* TaSi2 in #180, Si-site P: LAK + defect scattering theory (remark: not checked against measurements) Δρ0,avg/c in the dilute limit 4.44 μΩ cm per at.%
* zinc-blende ZnTe, Te-site N: r2SCAN+rVV10 Q_Bader(N), q = -1 -1.45 e
* α-cristobalite SiO2(101) with single silanols (one OH per surface Si) at 4.9 per nm², reaction O-Hf(NEt2)3* → O-Hf(NHEt)(NEt2)2* + CH2=CH2 (alkene elimination; following O-H* + Hf(NEt2)4 → O-Hf(NEt2)3* + HNEt2; the grafted Hf is bonded to one O and one OH of the surface), 1.63 nm² supercell: rev-vdW-DF2//r2SCAN+rVV10 (remark: not checked against measurements) activation energy from an intermediate 2.43 eV, Ea,rev (from an intermediate) 1.32 eV
* amorphous Al2O3 surface bearing 7.2 OH groups per nm², reaction Ti(NMe2)4 → TiC8H24N4(H)* (in which the surface's O-H bond parts, with what it took from the surface in brackets; Ti(NMe2)4 = tetrakis(dimethylamido)titanium), 10 Pa gas pressure, 1.11 nm² cell: transition-state theory on r2SCAN+rVV10 (remark: this method missed its lab check on sticking probabilities; no saddle was found; one patch of a glass that a learned potential made; the product can fall back, so it assumes a further step that takes 1 s; the slab has a lower form) log10 of the net turnover frequency in s⁻¹ at 150 °C, neglecting competing reactions 4.2, log10 of the net turnover frequency in s⁻¹ at 250 °C, neglecting competing reactions 0.8, log10 of the net turnover frequency in s⁻¹ at 350 °C, neglecting competing reactions -2.3, log10 of the net turnover frequency in s⁻¹ at 450 °C, neglecting competing reactions -4.5